- Hf₀.₅Zr₀.₅O₂ in the antipolar Pbca structure with a cation-site Ti doping level of 6.25%, polar-phase (001) in-plane lattice, ε∥ = -2%, this phase in its lowest-energy epitaxial orientation, single quasirandom Hf₁₅Zr₁₅Ti₂O₆₄ supercell: r2SCAN+rVV10 mean Bader net atomic charge on titanium 2.35 e, mean Bader net atomic charge on hafnium 2.73 e, mean Bader net atomic charge on zirconium 2.69 e, mean Bader net atomic charge on oxygen -1.34 e